Within BEEF-vdW on rev-vdW-DF2 geometries, an ordered monolayer of the alkene C14H28 (Si-H* + R-CH=CH2 → Si-CH2CH2R*, R = dodecyl) on Si(100)-(2×1), with one H on each dimer atom (3.38 molecules per nm², 2 per cell) (remark: not checked against measurements) is found to have a reaction energy per molecule relative to the uncoated surface and gas-phase molecules (negative = favorable) of -1.77 eV.
Within HSE06, substitutional antimony on the hafnium site (Sb$_\text{Hf}$) in ordered Hf$_{0.5}$Zr$_{0.5}$O$_{2}$ in Pc, #7 (polar orthorhombic phase, Hf and Zr in alternate (001) planes, charge -2, spin 1/2, about C1 symmetry, nucleus: Zr with 7 O at 2.08 to 2.29 Å, 3.33 Å from the atom with the most spin) (remark: this charge is never the stable one; a lower, rearranged state exists) is found to have a spin density integrated over the atom's Voronoi cell of 0.252 electrons, an atomic s spin population ρ$_{s}$ (PAW sphere) of 0.018 electrons, a p-orbital spin population in the atom's PAW sphere of 0.001 electrons, an atomic d spin population ρ$_{d}$ (PAW sphere) of 0.174 electrons and a f-projected spin magnetization within the atom's PAW sphere of 0.001 electrons.
Within transition-state theory on rev-vdW-DF2//r²SCAN+rVV10, the reaction RuCp2 → C10H9Ru* + H* (by C-H scission, with the H going to the surface's N; RuCp2 = bis(cyclopentadienyl)ruthenium) at a full inhibitor layer of aniline (bound by aniline → C6H6N* + ½ H2; 4.5 per nm²) on clean TiN(100) (at a gas pressure of 10 Pa, in a 1.78 nm² simulation cell) (remark: not checked against measurements; from a constrained structure, not a true saddle; its electronic state is in doubt; with estimated vibrations) is found to have a common logarithm of the forward reaction rate coefficient (per second, from the adsorbed state) at 250 °C of -33.1.
the reaction Ni(acac)2(g) + 2 SiH3Cl(g) → NiSi2(s) + 2 CH3C(O)CHCCH2(g) + H2(g) + 2 HCl(g) + 2 H2O(g) (acac: acetylacetonate) was studied in ωB97M-V with measured sublimation enthalpies and rev-vdW-DF2's formation energy of the solid (remark: this method missed its lab check), where its change in enthalpy on reaction, ΔH, at 298 K equals 3.08 eV.